Bi1 Br6 Y1 [#5] / r2SCAN + spin-orbit coupling / valence spin splitting: 76 meV / conduction spin splitting: 100 meV